First-principles data

Cs4TaSb3N8 (P-4); MACE-MPA-0 (machine-learned potential); formation enthalpy -0.05 eV atom⁻¹
MgCd2Sn3O6 (No. 99); DFT-LDA (remark: doubtful: it includes the strain energy of another functional's geometry); formation enthalpy -1.26 eV atom⁻¹
AuNi2InSb (No. 156); DFT (PBEsol); formation enthalpy -0.19 eV atom⁻¹
La2MnFe3As4 (No. 115); SOGGA (remark: not the ground state; doubtful: it includes the strain energy of another functional's geometry); formation enthalpy -0.59 eV atom⁻¹
Pt2TeSe6 (No. 162); TM (remark: doubtful: it relaxed to a cell whose proportions differ from the given one's by over 8%); formation enthalpy -0.20 eV atom⁻¹
AgCuHgHfS4 (I-4); WC (remark: doubtful: it includes the strain energy of another functional's geometry); formation enthalpy -0.65 eV atom⁻¹
LaRuZn4 (F-43m); rev-vdW-DF2 (remark: doubtful: it includes the strain energy of another functional's geometry); formation enthalpy -0.17 eV atom⁻¹
InHF2 (No. 194); DFT (PBEsol); formation enthalpy -1.61 eV atom⁻¹